PBEsol run on LaB12Pb (P4/mmm, tetragonal), biaxially strained by +1% in the (001) plane finished: volume = 11 Å³ per atom
GFN1-xTB (tight binding) run on Ga4P2SbAs (Cm), +1.2% biaxial strain in the (001) plane finished: energy relative to the unstrained cell = 2.280 meV/atom, mean in-plane stress, positive in tension = 1.234 GPa